DFT results

A surface Co atom (bonded to 7 Si, and to C of the adsorbate; 0.3 Å below the adsorbate-free surface's top heavy atom) beside intact adsorbed W(CO)6 on CoSi₂(111) (bare, Si-Co-Si termination) (coverage 0.91 per nm²) was studied in RPBE ΔSCF on r²SCAN+rVV10 geometries (remark: its lab check passed, but had no case like this; partly dissociated, with a bond stretched by over 18%; at best metastable, as a reacted form is lower), where its ΔEB(Co 2p3/2) relative to the substrate line equals 0.49 eV.